Computed values

hexagonal Hf₆CoSe₂ (space group P6̄2m, #189) was studied in WC, where its near-Fermi-level density of states (DOS, window half-width ≈ 0.2 eV) equals 0.543 states/eV per atom. Within DFT (PBEsol), cubic NiAl₂ (space group Fm3̄m, #225) is found to have a near-Fermi-level density of states (DOS, window half-width ≈ 0.2 eV) of 0.432 states/eV per atom, an average Fermi velocity of 8.932 10⁵ m/s, an isotropic shear modulus μ (Hill approximation) of 55.12 GPa, a Young's modulus (Voigt–Reuss–Hill average) of 143.6 GPa, a C11 of 198.0 GPa and a C12 of 82.43 GPa. Within r2SCAN meta-GGA, Ti3V2Cr3 (space group Immm) is found to have a near-Fermi-level density of states (DOS, window half-width ≈ 0.2 eV) of 1.275 states/eV per atom. CrMnF6 (space group R-3) (on the lattice of CrNiF6) was studied in r2SCAN+rVV10, where its near-Fermi-level density of states (DOS, window half-width ≈ 0.2 eV) equals 0.527 states/eV per atom, its spin polarization near EF equals 100 % and its maximum atom-resolved spin moment equals 3.469 μB. Within HSE06 hybrid DFT, monoclinic InLaAu₂Zn₂ (space group C2/m, #12) is found to have a near-Fermi-level density of states (DOS, window half-width ≈ 0.2 eV) of 0.420 states/eV per atom, an isotropic shear modulus μ (Hill approximation) of 28.65 GPa, a Young's modulus (Voigt–Reuss–Hill average) of 76.64 GPa, a VRH Poisson's ratio of 0.337, a longitudinal wave speed cL in a polycrystal of 3.388 km s⁻¹ and a polycrystalline transverse sound velocity of 1.679 km s⁻¹. Within rVV10, Fe6Co (space group R-3m) is found to have a near-Fermi-level density of states (DOS, window half-width ≈ 0.2 eV) of 0.854 states/eV per atom, a spin polarization near EF of 36.87 %, an isotropic shear modulus μ (Hill approximation) of 88.92 GPa, a Young's modulus (Voigt–Reuss–Hill average) of 229.9 GPa, a C11 of 318.2 GPa and a C12 of 129.0 GPa. Within r2SCAN meta-GGA, rhombohedral Ta₂Cr₃Ni (space group R3̄m, #166) is found to have a near-Fermi-level density of states (DOS, window half-width ≈ 0.2 eV) of 1.303 states/eV per atom. Within vdW-DF-C09, rhombohedral SbBPAs (space group R3m, #160) is found to have a near-Fermi-level density of states (DOS, window half-width ≈ 0.2 eV) of 0.233 states/eV per atom and an average Fermi velocity of 12.62 10⁵ m/s.